Computed values

Si3GeCSn [Cm] by RPBE (remark: doubtful: it includes the strain energy of another functional's geometry) => mixing energy relative to Si3Ge2Sn and Si3C2Sn in the Cm structure 57.63 meV atom⁻¹